Calculated properties

crystal & space group & case & method & remark & result & lab value \\
\hline
Zr6In3C2As & Cm & - & MACE-MPA-0 (machine-learned potential) & - & transverse speed of sound in a polycrystal 2.730 km/s; elastic Debye temperature 335.7 K & - \\
AgAuO$_2$ & Pmmm & - & r²SCAN & - & formation energy -0.16 eV/atom & - \\
Zn3Al & C2/m & +1% biaxial strain in the (010) plane & r²SCAN & doubtful: the k-mesh, or the interpolation on it, may be too coarse & lattice constant b 2.890 Å; density 6.144 g/cm³; longest distance from Zn to its first shell of neighbours 2.890 Å; strain normal to the (010) plane -0.907 % & - \\
CaLaAuGa & F-43m & - & HSE06 & without LO-TO splitting & highest zone-center phonon frequency 173 cm-1 & - \\
LuRh$_2$PtB & P4/mmm & - & PET-OMat-S (machine-learned potential) & - & bulk modulus 191 GPa & - \\
Cu2GeS3 & Imm2 & - & PET-MAD-S 1.6 (machine-learned potential) & - & formation energy -0.43 eV/atom & Cu2GeS3 (Cc): formation enthalpy = -213.7 kJ/mol (298 K, EMF) \\
Ca$_2$HgP$_2$ & I4/mmm & - & PET-OMat-S (machine-learned potential) & - & formation energy -0.81 eV/atom & - \\
Na$_2$Rh & Fm$\bar{3}$m & at 1 gigapascals & r²SCAN & doubtful; without LO-TO splitting & highest zone-center phonon frequency 169 cm-1 & - \\